Calculated properties

DFT (PBEsol) predicts that a two-dimensional crystal of BiSb$_3$Te$_6$ (in-plane ε$_{xx}$ = ε$_{yy}$ = +0.5%) has a mean electron effective mass of 0.09 m_e.
DFT-LDA predicts that InGaSSe in No. 6 ([100] axis strained uniaxially by -0.75%) has a mean electron effective mass of 0.10 m_e.
DFT (PBEsol) predicts that Al$_5$P$_3$As$_2$ in No. 160 has a mean electron effective mass of 0.32 m_e.
r2SCAN+rVV10 gives h-BN in No. 194 ([1-100] axis strained uniaxially by -1%) a mean electron effective mass of 0.54 m_e.
r2SCAN meta-GGA gives Cu$_3$SbS$_4$ in No. 217 a mean electron effective mass of 0.18 m_e.
DFT (PBE) predicts that Na$_2$LiFeF$_6$ in No. 164 (remark: doubtful) has a mean electron effective mass of 7.75 m_e.
DFT (PBE) predicts that Ba$_3$Ti$_2$SnO$_9$ in No. 123 ((100)-plane biaxial strain: +0.8%) has a mean electron effective mass of 0.67 m_e.
DFT-LDA predicts that In$_4$Te$_2$SeS in No. 8 has a mean electron effective mass of 0.78 m_e.
rev-vdW-DF2 predicts that SnGeSe$_2$ in No. 26 has a mean electron effective mass of 0.26 m_e.
PBE+D3 predicts that anti-Ruddlesden–Popper Ca$_4$As$_2$O in No. 139 ([001] axis strained uniaxially by +2%) has a mean electron effective mass of 0.26 m_e.
r2SCAN+D3(BJ) gives Al4 S2 Se1 Te1 in P3m1 (at 3 gigapascals) a mean electron effective mass of 0.65 m_e.
SCAN predicts that BaPbZr$_2$O$_6$ in No. 121 (remark: doubtful) has a mean electron effective mass of 0.47 m_e.